Simulation summary

[optB86b-vdW] Sr2Mg5Ga3 in Amm2, no. 38 (remark: doubtful: it includes the strain energy of another functional's geometry): energy relative to the composition-weighted average of SrGa4 and SrMg4 in their I4/mmm forms = -103.4 meV atom⁻¹